First-principles data

bare m-HfO2(-111) surface, one impact of a neutral 25 eV Kr atom, incident normal to the surface, aimed at a point 0.1 Å from the highest Hf atom, on a line 1.69 Å from O at the top and 0.10 Å from Hf 0.9 Å under the top, slab at 0 K, depths below the host's highest atom, with negative values above it; r2SCAN molecular dynamics (remark: one trajectory, not a mean); nearest-neighbor distance dNN of the projectile at 1.3 fs: 4.02 Å; nearest-neighbor distance dNN of the projectile at 9.8 fs: 3.45 Å; nearest-neighbor distance dNN of the projectile at 18.4 fs: 2.90 Å; nearest-neighbor distance dNN of the projectile at 27 fs: 2.44 Å; nearest-neighbor distance dNN of the projectile at 35.7 fs: 2.00 Å; nearest-neighbor distance dNN of the projectile at 43.3 fs: 1.71 Å